Simulation summary

Crystal & Symmetry & Theory & Formation energy referenced to the P63mc phases of ZnS and CdS [meV/atom] \\
\hline
ZnCd$_7$S$_8$ & No. 8 & MACE-MPA-0 (machine-learned potential) & 9.292 \\